DFT results

r2SCAN+D3(BJ) run on Ba4RhAsBrCl (P2/m) finished: electron band mass = 0.48 m0
mTASK run on BaCdOSe (P63mc) finished: electron band mass = 0.28 m0
LDA (VWN) run on RaSnF6 (R-3) finished: electron band mass = 0.53 m0
DFT-r2SCAN run on Ag2AlInSeS3 (P1) finished: electron band mass = 0.18 m0
DFT-r2SCAN run on Rb2SCl4I2 (I4/mmm) (remark: doubtful) finished: electron band mass = 0.18 m0
DFT-r2SCAN run on Zn5NiV4O16 (C2/m) (remark: doubtful) finished: electron band mass = 4.52 m0
r2SCAN+D3(BJ) run on Ag3SeF (R3) finished: electron band mass = 0.51 m0
DFT-r2SCAN run on Li2TeO3 (P321) finished: electron band mass = 1.32 m0
DFT (LDA) run on BeZnIBr3 (P1) finished: electron band mass = 0.55 m0
DFT-r2SCAN run on HfSi2C3 (P3m1) (remark: doubtful) finished: electron band mass = 0.70 m0
vdW-DF-cx run on YScAlN3 (P3m1), ε_[0001] = +2%, uniaxial finished: electron band mass = 0.27 m0
MS-PBEl run on SnPtS3Se (Cm) finished: electron band mass = 0.50 m0
MVS run on CaSr5As4 (P-3m1) finished: electron band mass = 0.51 m0
DFT-r2SCAN run on Cs2Cu2SSe (Amm2) finished: electron band mass = 0.38 m0
DFT-PBEsol run on ScGeIO6 (P312) finished: electron band mass = 0.72 m0
rVV10 run on HfZr3Br8 (R3m) finished: electron band mass = 0.60 m0